Within r2SCAN+rVV10, Ga$_{2}$BaCl$_{8}$ (P2/c, #13) is found to have an energy above hull of 0.0 meV/atom, a cohesive energy of 3.57 eV/atom and a density of 2.86 g/cm³. Ta6MnIn (Pm-3) was studied in DFT (r2SCAN), where its mean Bader basin volume (Ta) equals 17.9 Å³, its mean Bader basin volume (Mn) equals 15.3 Å³ and its mean Bader basin volume (In) equals 19.6 Å³. Within r2SCAN+rVV10, AuCa$_{2}$Te (Cmcm, #63) is found to have a width of hyperbolic range of 0.71 eV and a mean interband ε2 from 800 to 2500 nm of 2.1. ordered Sc$_{3}$In$_{1.5}$Ga$_{0.5}$ (P2$_{1}$/m, #11) was studied in DFT (r2SCAN), where its states at the Fermi level per eV per atom of its element (Sc 3d) equals 0.92, its states at the Fermi level per eV per atom of its element (In 5s) equals 0.013, its states at the Fermi level per eV per atom of its element (In 5p) equals 0.24, its states at the Fermi level per eV per atom of its element (Ga 4s) equals 0.009 and its states at the Fermi level per eV per atom of its element (Ga 4p) equals 0.18. Within r2SCAN+rVV10, Ga$_{2}$Ag$_{2}$TeSe$_{3}$ (C2, #5) is found to have a mean electron effective mass of 0.10 electron masses. Ta$_{4}$Li$_{2}$O$_{11}$ (R$\bar{3}$c, #167) was studied in DFT (r2SCAN), where its shear modulus equals 52.7 GPa, its Young's modulus equals 143 GPa, its Poisson ratio equals 0.36, its density equals 7.43 g/cm³, its hydrostatic bulk modulus equals 170 GPa and its universal anisotropy index equals 4.2. AuKSe$_{5}$ (Ibam, #72) was studied in r2SCAN with spin–orbit coupling, where its r2SCAN gap with the coupling equals 1.24 eV. Mn$_{5}$V$_{3}$Ti$_{4}$ (Amm2, #38) was studied in DFT (r2SCAN) (remark: metallic, and in good metals electrons carry most of the heat), where its bulk over shear modulus equals 1.51, its longitudinal sound speed equals 5.86 km/s, its transverse sound speed equals 3.48 km/s, its mean sound speed equals 3.85 km/s, its Debye temperature equals 474 K and its minimum lattice thermal conductivity equals 1.2 W/(m K). RbS$_{3}$ (P$\bar{1}$, #2) was studied in r2SCAN+rVV10, where its distance to the next valence band equals 0.67 eV. Y2Ag2Te3S (Cm) was studied in r2SCAN+rVV10, where its electrons per atom (filled shells, Ag 4d) equals 9.9, its band centre from the valence band top (filled shells, Ag 4d) equals -4.32 eV, its electrons per atom (filled shells, Y 4d) equals 1.9, its electrons per atom (filled shells, Te 5s) equals 1.7, its band centre from the valence band top (filled shells, Te 5s) equals -11.29 eV and its electrons per atom (filled shells, Te 5p) equals 4.7. Within r2SCAN shifted to the HSE06 gap, Nd$_{5}$As$_{2}$O$_{10}$Cl (C2/m, #12) is found to have a refractive index at long wavelengths of 1.99, an electronic permittivity of 3.98, a refractive index at 589 nm of 2.04, a birefringence at long wavelengths of 0.075, a birefringence at 589 nm of 0.081 and a Abbe number of 34. Pt$_{3}$RhCa$_{2}$Si$_{4}$ (P$\bar{4}$m2, #115) was studied in DFT (r2SCAN), where its formation energy equals -1.0 eV per atom.